Calculated properties

We ran HSE06+TS (on r2SCAN+rVV10's structures) on TiTe5 (No. 63) (scheme: MBD-FI, parts: layers) and found that its E_exf (HSE06+TS) is 19.1 meV/Å^2. We ran HSE06+TS (on r2SCAN+rVV10's structures) on potassium acid carbonate (No. 14) (scheme: MBD-FI, parts: layers) (remark: unreliable with an alkali metal) and found that its E_exf (HSE06+TS) is 88.3 meV/Å^2. We ran HSE06+TS (on r2SCAN+D4's structures) on TaBSe (No. 166) (scheme: MBD-FI, parts: layers) and found that its E_exf (HSE06+TS) is 42.8 meV/Å^2. When InSbSe (Pm) (scheme: MBD-FI, parts: layers) is calculated with HSE06+TS (on r2SCAN+rVV10's structures), the E_exf (HSE06+TS) is 17.1 meV/Å^2. When NiTa2Se4 (No. 164) (scheme: MBD-FI, parts: layers) is calculated with HSE06+TS (on r2SCAN+rVV10's structures), the E_exf (HSE06+TS) is 36.6 meV/Å^2. When Au3F8 (No. 14) (scheme: MBD-FI, parts: layers) is calculated with HSE06+TS (on r2SCAN+rVV10's structures), the E_exf (HSE06+TS) is 15.0 meV/Å^2. When SbSe2 (No. 12) (scheme: MBD-FI, parts: layers) is calculated with HSE06+TS (on r2SCAN+D4's structures), the E_exf (HSE06+TS) is 18.0 meV/Å^2.